Computed values

Compound  Space group  System  Theory  Remark  Maximum spin magnetic moment on a single atom [μB]  measured
FePtGe2  P21  (001) in-plane biaxial strain of -2.4%  DFT-r2SCAN  -  2.358  -
Pb2FeNbO6  Fm-3m  spins alternating (001) planes  DFT-PBE  -  4.037  PbFe0.5Nb0.5O3 (alloy, rhombohedral perovskite, R3): ordered moment 2.55 μB (polycrystal, for Fe, 4.2 K, neutron diffraction)
CoSbO4  I-4m2  (100) in-plane biaxial strain of +1.6%  r2SCAN+rVV10  doubtful  1.750  -
AgMnF4  Pbcn  -  DFT-r2SCAN  -  3.820  -